Calculated properties

zinc blende SiGe, Tc(Si), an ordered alloy, charge 0, spin 1/2, about D2d symmetry, nucleus: Si with 4 Ge at 2.40 Å, 7.85 Å from the atom with the most spin, mean of 8 alike by r2SCAN on HSE06 geometries (remark: the isotropic part lacks core polarization) -> ²⁹Si isotropic hf coupling (Axx + Ayy + Azz)/3 0.87 MHz, axial spin-dipolar term b of the ²⁹Si A-tensor (A∥ = a_iso + 2b) 0.09 MHz
insertion In(CH3)3(g) + SiHCl(g) → In(SiHClCH3)(CH3)2(g) by ωB97X-D3(BJ) -> Hirshfeld atomic charge q(In) in the product 0.49 e, Hirshfeld atomic charge q(Si) in the product 0.18 e
β-Si3N4(10-10) surface bearing 4.5 NH2 and 4.5 NH per nm², with 6.0 HF per nm² adsorbed, 1.32 nm² slab cell by r2SCAN+rVV10 (remark: from a provisional projection) -> initial mean ICOHP of intact Si–N backbonds, surface Si later bonded to 1 added F -8.15 eV, mean ICOHP of the intact Si–N back bonds after modification, for surface Si bonded to 1 added F -8.53 eV
α-cristobalite SiO2(101) surface with 4.9 single silanol groups per nm², band of the torsion of OH bonded to Si (one mode per cell) at the reacting site after the step O-SiMe3* + SiH(NMe2)3 → O-SiH(NMe2)2* + SiMe3(NMe2) (earlier: SiMe3(NMe2) binds at O-H and loses NMe2 as HNMe2), 1.6 nm² per periodic cell by r2SCAN+rVV10 (remark: not checked against measurements; the product may have lower forms) -> integrated IR absorption intensity per cell, polarised along the surface normal 1.4 km/mol
V_O + S near the interface of amorphous Al2O3 on beta-Ga2O3(-201), depth 1.1 Å in β-Ga2O3 (from interface 1) by DFT-r2SCAN (remark: one site in one model; the same calculation in HSE06 missed its lab check) -> ε(+2/0) − E_VBM(β-Ga2O3) 0.86 eV
alpha-Al2O3 (R-3c), Y on Al's site next to interstitial O, in its lowest form at each charge by DD-r2SCAN (remark: not checked against measurements) -> relaxation volume at charge +1, Fermi level at the top of the valence band 21.6 Å^3, relaxation volume ΔV_rel of the +1 charge state, Fermi energy at the conduction band edge 29.6 Å^3
monoclinic ZrO2 (P21/c), F on O's site next to Ti on Zr's site, charge -1, spin 1, on the O site with 3 Zr at a mean 2.09 Å, about C1 symmetry, nucleus: Ti with 6 O at 2.14 to 2.29 Å and 1 F at 2.20 Å, part of the defect and with the most spin by DFT-HSE06 -> integrated spin magnetization in the atom's Voronoi volume 1.595 electrons, s-orbital spin population in the atom's PAW sphere 0.007 electrons, net p-electron spin within the atom's projector augmented-wave sphere 0.011 electrons, d-orbital spin population in the atom's PAW sphere 1.503 electrons
Ga-substituted InP (F-43m, 1.56% Ga occupancy on the In site, 3.1×10²⁰ cm⁻³), periodically arranged neutral impurities, cell dimensions from r2SCAN+rVV10 for the undoped crystal, no spin-orbit interaction by TASK on r2SCAN geometries (remark: not checked against measurements) -> calculated band gap Eg of the undoped host 1.835 eV, calculated gap between occupied and unoccupied bands of the doped supercell at the sampled k-points 1.819 eV
bare (010) β-Ga2O3, Cl atom (bonded to Ga of the surface) of reacted SiH2Cl2 (split into SiH2 (on O) and 2 × Cl (on Ga)), adsorption density 0.73 nm⁻² by PBEsol ΔSCF on r2SCAN+rVV10 geometries (remark: not checked against measurements; the surface is metastable, as it has a lower form; other products may be lower) -> EB(Cl 2p3/2) − EB(Cl 2p3/2, Cl bonded to Si in SiH2Cl2 gas) -1.97 eV
amorphous Al2O3 on amorphous SiO2, Si atom (bonded to 3 O at 1.58 to 1.62 Å and 1 F at 1.70 Å; bonded to the added F; 0.2 Å into the amorphous Al2O3 from the interface) at an O vacancy with added 2 F (charge 0; 0.2 Å into the amorphous Al2O3 from the interface) in a stack by PBEsol ΔSCF on HSE06 geometries (remark: atoms' shifts narrowly missed their lab check; one small model of the interface; the frozen core made Si's shifts 12% too large in test molecules) -> Si 2p core-level shift (CLS) referenced to the same atom in the defect-free cell 1.24 eV, Si 2p initial-state shift referenced to the same atom without the defect 1.19 eV, final-state contribution to the Si 2p core-level shift relative to the same atom without the defect 0.05 eV
a-In-Ga-O (In:Ga = 1:1) containing an H_i defect, 180-atom cell, configuration 5 by HSE06 (relaxed in HSE06) + transition-state theory with r2SCAN prefactors (remark: a learned potential made the glass; the activation energy is too high, to judge by measurements) -> log10 of the defect diffusivity in cm²/s, charge +1, 100 °C -17.9, log10 of the defect diffusivity in cm²/s, charge +1, 200 °C -14.2, log10 of the defect diffusivity in cm²/s, charge +1, 300 °C -11.8, log10 of the defect diffusivity in cm²/s, charge +1, 400 °C -10.2
oxygen vacancy near the a-Y2O3/a-SiO2 interface, distance to interface 1 = 0.2 Å, in a-SiO2, nearest neighbors 2 × Si, 1 × Y by DFT-HSE06 (remark: one site in one model) -> total spin moment in charge state 0 0.00 Bohr magnetons, d_min(Si–Si) across the vacancy, q = 0 2.42 Å